With r²SCAN and HSE06, we obtain for rhombohedral CrAl3S6 (space group R3, rhombohedral) (remark: signs depend on the cell's orientation) a piezoelectric strain constant d11 of -0.4 pC/N, a piezoelectric strain constant d14 of -0.9 pC/N, a piezoelectric strain constant d15 of 2.6 pC/N, a piezoelectric strain constant d22 of -0.1 pC/N, a piezoelectric strain constant d31 of 0.3 pC/N and a piezoelectric strain constant d33 of -0.9 pC/N.
With r²SCAN+rVV10, we obtain for trigonal GeSb4Te6S (space group P-3m1, trigonal) a mean phonon frequency ⟨ω⟩ for Ge atoms of 95 1/cm, a mean phonon frequency ⟨ω⟩ for Sb atoms of 91 1/cm, a mean phonon frequency ⟨ω⟩ for Te atoms of 93 1/cm and a mean phonon frequency ⟨ω⟩ for S atoms of 148 1/cm.
Calculations on monoclinic V2Se9 (space group C2/c, monoclinic) with r²SCAN+rVV10 and PBEsol+U yield a largest ωLO among the polar modes of 345 1/cm.
With r²SCAN+U, we obtain for hexagonal RhFe2Ba3O9 (space group P6_3mc, hexagonal) (calculated at 600 K) a 50% thermal conductivity accumulation frequency of 54 1/cm and a 90% thermal conductivity accumulation frequency of 211 1/cm.
With HSE06 + spin-orbit coupling, we obtain for positive charge carriers (holes) in orthorhombic NiZrSi (space group Pnma, orthorhombic) a peak relaxation-time-normalized power factor at room temperature of 4.9 ×10¹⁰ W/(m K² s), a peak relaxation-time-normalized power factor at 600 K of 8.9 ×10¹⁰ W/(m K² s) and a peak relaxation-time-normalized power factor at 900 K of 5.6 ×10¹⁰ W/(m K² s).
With r²SCAN + spin-orbit coupling, we obtain for positive charge carriers (holes) in monoclinic TiGeTe6 (space group C2/m, monoclinic) (remark: The undoped crystal's own electrons and holes change the coefficient by 10 μV/K or more up to 10¹⁹ per cm³ at 600 K and up to 10²⁰ at 900 K, and the second set's often at heavier doping and lower temperature too. Those values, of which some even have their sign reversed, hang on the gap, and on giving electrons and holes the same relaxation time. r2SCAN usually makes a gap too narrow. HSE06 gives these bands a gap of 0.48 eV) a thermoelectric power (TEP) at room temperature with doping of 1e+18 per cubic centimetre of 521 μV/K, a thermoelectric power (TEP) at room temperature with doping of 1e+19 per cubic centimetre of 328 μV/K, a thermoelectric power (TEP) at room temperature with doping of 1e+20 per cubic centimetre of 143 μV/K and a thermoelectric power (TEP) at room temperature with doping of 1e+21 per cubic centimetre of 7 μV/K.
With r²SCAN+U, we obtain for AgZnCrF6 (space group P-31c) a mean phonon frequency ⟨ω⟩ for Ag atoms of 83 1/cm, a mean phonon frequency ⟨ω⟩ for Zn atoms of 184 1/cm, a mean phonon frequency ⟨ω⟩ for Cr atoms of 335 1/cm and a mean phonon frequency ⟨ω⟩ for F atoms of 300 1/cm.
Calculations on electrons in Ca2Sb2S5 (space group P21/c) with HSE06 + spin-orbit coupling yield a thermoelectric power (TEP) at 600 K with doping of 1e+18 per cubic centimetre of -600 μV/K, a thermoelectric power (TEP) at 600 K with doping of 1e+19 per cubic centimetre of -402 μV/K, a thermoelectric power (TEP) at 600 K with doping of 1e+20 per cubic centimetre of -202 μV/K and a thermoelectric power (TEP) at 600 K with doping of 1e+21 per cubic centimetre of -27 μV/K.
With DFT-r2SCAN, we obtain for monoclinic Nb2MgO6 (space group P2_1/c, monoclinic) (calculated at 300 K) a lattice thermal conductivity κL of an individual 100 nm crystallite along the a axis of 4.7 W m⁻¹ K⁻¹, a grain-interior phonon thermal conductivity parallel to b at 100 nm grain size of 3.2 W m⁻¹ K⁻¹ and a κL ∥ c (within one 100 nm grain) of 3.7 W m⁻¹ K⁻¹.
Calculations on hexagonal Tl3BO3 (space group P6_3/m, hexagonal) with DFT-r2SCAN yield a calculated direct band gap of 1.79 eV and a calculated Eg^SOC of 1.63 eV.
Calculations on orthorhombic Cu4O9P2 (space group Pnma, orthorhombic) with DFT-r2SCAN yield a Cu RMS displacement per axis at 0 K of 0.044 Å, a P RMS displacement per axis at 0 K of 0.040 Å and an O RMS displacement per axis at 0 K of 0.058 Å.
Calculations on monoclinic V2MgSe4 (space group C2/m, monoclinic) with r²SCAN and PBEsol+U yield a low-frequency dielectric constant of 24.0.
With DFT-r2SCAN, we obtain for Ba2V2O7 (space group C2/m) (remark: has imaginary modes) a most negative phonon frequency of -27 1/cm, a maximum phonon wavenumber of 951 1/cm and a highest zone-center longitudinal optical phonon frequency of 950 1/cm.
Calculations on tetragonal ZnCd2Hg2Se5 (space group I-4m2, tetragonal) with HSE06 + spin-orbit coupling yield a thermopower S (undoped, a direction, 600 K) of -442 μV/K, a thermopower S (undoped, a direction, 900 K) of -289 μV/K, a Seebeck coefficient Sc of the undoped material at 600 K of -560 μV/K and a Seebeck coefficient Sc of the undoped material at 900 K of -397 μV/K.
With DFT-r2SCAN, we obtain for ScCuSi (space group Pnma) an energy of the highest-frequency phonon mode of 46 meV.
Calculations on orthorhombic HfCa2O4 (space group Pbca, orthorhombic) (calculated at 300 K) with DFT-r2SCAN yield a cubic anharmonic force as a percentage of the harmonic force at classical thermal displacements of 15, a 100 × τ_4ph⁻¹/τ_total⁻¹ for heat-carrying modes of 6 and a 100 × κC/(κP + κC) of 11.